DFT results

At the r²SCAN level, Pb6Cu2S7 (lead copper sulfide) in R-3, No. 148 shows an effective static dielectric constant seen by a point charge of 142.9.